DFT results

When TaWMoP3 [P3m1] is calculated with revPBE, the near-Fermi-level density of states (DOS, window half-width ≈ 0.2 eV) is 0.431 states/eV per atom.
We ran PBE0@PBE on F3 Li1 Zn1 [Cmcm, No. 63] and found that its calculated energy gap is 7.6 eV.
When titanium arsenide [Fm-3m, No. 225] (under biaxial strain of -1.5% in the (001) plane) is calculated with optB88-vdW (remark: without LO-TO splitting), the highest phonon wavenumber at q = 0 (without LO–TO splitting) is 281 cm^-1.
We ran PET-OMat-S+D3(BJ) (machine-learned potential) on an isolated sheet of hafnium ditelluride (remark: without LO-TO splitting) and found that its highest phonon wavenumber at q = 0 (without LO–TO splitting) is 178 cm^-1.